Computed values

bare Ru(0001) vs. amorphous Si₃N₄, NH₂ and NH densities 4.3 and 4.3 nm⁻², initial uptake of bis(2,4-dimethylpentadienyl)ruthenium after the inhibitor (dimethylamino)trimethylsilane (100 Pa; a layer with a one-molecule gap in each cell wherever it stays), precursor at 10 Pa
functional: transition-state theory on rev-vdW-DF2//r2SCAN+rVV10 (no better than guessing on published processes)
remark: this method missed its lab check on sticking probabilities; first steps on ideal surfaces, not a film's selectivity; one patch of a glass that a learned potential made; the slab has a lower form; this approach missed its lab check on selectivity; uptake on Ru(0001) may be too high
log10 uptake rate on Ru(0001) minus log10 uptake rate on Si₃N₄ at 150 °C: 13.0
log10 uptake rate on Ru(0001) minus log10 uptake rate on Si₃N₄ at 250 °C: 10.3
log10 uptake rate on Ru(0001) minus log10 uptake rate on Si₃N₄ at 350 °C: 9.2